DFT results

At the r²SCAN level, W substituting for Si at the (011) twin boundary in C54 TiSi2 (3.53 solute atoms per nm², with a the shortest axis and c the longest) shows a shortest W-Si contact of 2.45 angstrom, a shortest W-Ti contact of 2.57 angstrom, a Bader charge on the tungsten solute of -0.31 e and a change in grain boundary normal expansion with respect to the clean boundary of 0.15 angstrom. At the r²SCAN level, WSi₂ (space group No. 139) (C11b structure, under a constant hydrostatic pressure of 4 GPa, in tension along [001], other stresses relaxed, stress and strain counted from the hydrostatic state) (remark: past the first instability in r2SCAN) shows a min. W-Si distance at max. stress (neighbors defined at zero strain) of 2.61 angstrom, a largest separation of initially neighbouring tungsten and silicon atoms at the highest stress reached of 3.14 angstrom, a shortest Si–Si bond length at peak stress among bonds present in the unstrained crystal of 2.78 angstrom and a max. Si-Si interatomic distance at max. stress (zero-strain neighbor list) of 2.85 angstrom.